Calculated properties

CH2C(O)O on Mo(111) by rev-vdW-DF2 (remark: this method missed its lab check) => formation energy (against CH4(g), H2O(g) and H2(g)) 0.17 eV
cyclo[CCCHCHCH] adsorbed on Al-terminated γ-TiAl(110) by rev-vdW-DF2 (remark: this method missed its lab check) => formation energy (against CH4(g) and H2(g)) 5.31 eV
F_O defect in amorphous InGaZnO4, ½F2 and ½O2 reservoirs, electron chemical potential at the CBM, O site with Ga/Zn/In bonds of 1.82/2.01/2.11 Å in the defect-free cell by HISS (remark: a learned potential made the glass; not checked against measurements; one site in one model; the ion has left its site, so it's more like an interstitial near a neutral vacancy) => formation energy (charge -1) -0.13 eV
Si-terminated hexagonal MoSi2(10-11) with adsorbed CH3CH2CH by RPBE//rev-vdW-DF2 (remark: the same calculation in rev-vdW-DF2 missed its lab check) => formation energy (against CH4(g) and H2(g)) 2.35 eV
AlH(CH2CHCH2) on the Al/Ni-terminated (110) surface of NiAl by rev-vdW-DF2 (remark: this method missed its lab check) => formation energy (against Al(s), CH4(g) and H2(g)) 2.13 eV
N dopant at the O site of amorphous In-Ga-O with cation ratio In:Ga = 1:5, O site originally coordinated by two Ga (1.87, 1.94 Å) and one In (2.16 Å), Fermi level at the CBM, referenced to ½N2 and ½O2 by HISS (remark: a learned potential made the glass; not checked against measurements, and a related check on crystals missed; a single hole may be bound too weakly; one site in one model) => formation energy (charge 0) 4.58 eV
CCC adsorbed on Rh(111) by rev-vdW-DF2 (remark: this method missed its lab check) => formation energy (against CH4(g) and H2(g)) 5.15 eV
CCCHCHCHCO on Cu(111) by RPBE//rev-vdW-DF2 (remark: the same calculation in rev-vdW-DF2 missed its lab check) => formation energy (against CH4(g), H2O(g) and H2(g)) 11.13 eV
CNH2 on Co(0001) by optB88-vdW//rev-vdW-DF2 (remark: the same calculation in rev-vdW-DF2 missed its lab check) => formation energy (against CH4(g), NH3(g) and H2(g)) 1.06 eV
cyclo[C(CH(CH2)(CH3))CHCC(CH3)(O)CHCH] adsorbate on the (10-15) surface of ruthenium by RPBE//rev-vdW-DF2 (remark: the same calculation in rev-vdW-DF2 missed its lab check) => formation energy (against CH4(g), H2O(g) and H2(g)) 11.50 eV
HfHNCl on the Hf/N-terminated (100) surface of HfN by r2SCAN+rVV10//rev-vdW-DF2 (remark: the same calculation in rev-vdW-DF2 missed its lab check) => formation energy (against Hf(s), HCl(g), NH3(g) and H2(g)) -4.00 eV
CCC on the Al/Sc-terminated (111) surface of Al3Sc by optB88-vdW//rev-vdW-DF2 (remark: the same calculation in rev-vdW-DF2 missed its lab check) => formation energy (against CH4(g) and H2(g)) 4.82 eV
H2O/2OH defect from one additional water molecule in amorphous In-Ga-Zn-O (cation composition 4:2:3), mean over sites beside voids, Fermi level at the conduction band minimum, against water vapour by DFT (r2SCAN) (remark: a learned potential made the glass; not checked against measurements, and a related check on crystals missed; without dispersion) => formation energy (charge 0, as two hydroxyls) -1.24 eV, formation energy (charge 0, as a whole molecule) -0.65 eV
Cp adsorbed on Si/Ti-terminated C54-TiSi2(131) (axes a < b < c) by r2SCAN+rVV10//rev-vdW-DF2 (remark: the same calculation in rev-vdW-DF2 missed its lab check) => formation energy (against CH4(g) and H2(g)) 4.55 eV
N dopant at the O site of amorphous Ga-Zn-O with cation ratio Ga:Zn = 1:1, O site, originally CN = 4 with r(O–Ga) = 1.92, 1.96 Å and r(O–Zn) = 2.00, 2.21 Å, E_C − E_F = 0, w.r.t. ½N2 and ½O2 by hybrid DFT (HSE06) (remark: a learned potential made the glass; not checked against measurements, and a related check on crystals missed; a single hole may be bound too weakly; one site in one model) => formation energy (charge 0) 4.86 eV
Cl_O defect in a-In-Ga-Zn-O with a cation ratio of In:Ga:Zn = 5:1:3, Fermi level at the conduction band edge, reference states ½Cl2 and ½O2, oxygen site with original nearest neighbors Zn (1.99 Å) and In (2.05, 2.09 Å) by HSE06 (relaxed in HSE06) (remark: a learned potential made the glass; not checked against measurements; one site in one model) => formation energy (charge +1) 1.04 eV